With PBEsol, we obtain for the Σ3 (111)[1-10] symmetric tilt CSL boundary in CsCl-type NiAl with Al substituted by Mo (A = 0.57 nm² per solute) (remark: not checked against measurements) a solute binding energy at the most stable site relative to a substitutional site in bulk NiAl, negative if bound of -0.74 eV.